Calculated properties

TASK gives rhenium ditelluride (#187) a density of states within about 0.2 eV of the Fermi level of 0.581 states/eV per atom.